{"formula": "Pd2AuMg", "sg": "P4_2/mmc", "case": "in the unit cell of Pd2AuTl", "xc": "r²SCAN", "mean nearest-neighbor separation [Å]": 2.811, "mean distance between the magnesium site and the 14 closest atoms [Å]": 3.009}
{"formula": "Pb3Zn3S2Se4", "sg": "P3m1", "case": "in the unit cell of Hg3Zn3S2Se4", "xc": "GGA-PBEsol", "mean nearest-neighbor separation [Å]": 2.479, "mean distance between the lead site and the 4 closest atoms [Å]": 2.696}
{"formula": "α-PbO2", "sg": "Pbcn", "case": "+1.6% uniaxial strain along [001], other dimensions held", "xc": "r²SCAN", "mean nearest-neighbor separation [Å]": 2.150, "minimum first-shell coordination distance d_min of O [Å]": 2.150, "distance from O to its farthest first-shell neighbor [Å]": 2.238}
{"formula": "Ca2TiO4", "sg": "P4_122", "case": "+1.5% strain along the [001] axis, no transverse cell relaxation", "xc": "HSE", "mean nearest-neighbor separation [Å]": 2.040, "minimum first-shell coordination distance d_min of Ca [Å]": 2.237, "distance from Ca to its farthest first-shell neighbor [Å]": 2.378}
{"formula": "rhombohedral Sb2Te3", "sg": "R-3m", "case": "+3.38% shear strain between [1-100] and [0001]", "xc": "HSE06+D3", "mean nearest-neighbor separation [Å]": 3.009, "minimum first-shell coordination distance d_min of Te [Å]": 2.976, "distance from Te to its farthest first-shell neighbor [Å]": 3.151}
{"formula": "Sn2GeS6", "sg": "R-3", "case": "in the unit cell of Sn2GeSe6", "xc": "r2SCAN+rVV10", "mean nearest-neighbor separation [Å]": 2.516, "mean distance between the sulfur site and the 3 closest atoms [Å]": 2.576}
{"formula": "CaCdTi4O8", "sg": "Amm2", "case": "in the unit cell of CaMgTi4O8", "xc": "r²SCAN", "mean nearest-neighbor separation [Å]": 2.026, "mean distance between the cadmium site and the 6 closest atoms [Å]": 2.296}
{"formula": "Tl2SnBr6", "sg": "Fm-3m", "case": "on the lattice of Tl2SnCl6", "xc": "r²SCAN", "mean nearest-neighbor separation [Å]": 2.783, "average distance from the Br site to the atoms in its nearest-neighbour shell [Å]": 2.568}
{"formula": "Au8Ag", "sg": "I4/mmm", "case": "+1% strain along the [110] axis, no transverse cell relaxation", "xc": "r²SCAN", "remark": "doubtful: the k-mesh, or the interpolation on it, may be too coarse", "mean nearest-neighbor separation [Å]": 2.855, "minimum first-shell coordination distance d_min of Au [Å]": 2.853, "distance from Au to its farthest first-shell neighbor [Å]": 2.907}
{"formula": "rubidium hexafluorosilicate (Rb2SiF6)", "sg": "Fm-3m", "case": "in the unit cell of Cs2SiF6", "xc": "GGA-PBEsol", "mean nearest-neighbor separation [Å]": 2.036, "mean distance between the rubidium site and the 12 closest atoms [Å]": 3.159}
{"formula": "SrY4Se5", "sg": "R-3m", "case": "under +1.5% shear between [0001] and [1-100]", "xc": "r²SCAN", "mean nearest-neighbor separation [Å]": 2.881, "minimum first-shell coordination distance d_min of Sr [Å]": 3.035, "distance from Sr to its farthest first-shell neighbor [Å]": 3.075}
{"formula": "MnP-type molybdenum monoarsenide", "case": "+1.5% strain along the [010] axis, no transverse cell relaxation", "xc": "r²SCAN", "mean nearest-neighbor separation [Å]": 2.541, "minimum first-shell coordination distance d_min of As [Å]": 2.541, "distance from As to its farthest first-shell neighbor [Å]": 3.003}